Compound, System, Functional, Remark, abs. face-to-face vacuum-level offset [eV]
M-phase (P21/c) HfO₂ (010) film with 6 layers of metal ions and vacuum on both sides, "H₂O adsorbed on both faces, 4 per 26 Å² on each", r2SCAN on r2SCAN+rVV10 geometries, not checked against measurements; some molecules are loosely bound and turn easily; sensitive to the arrangement of H, 0.00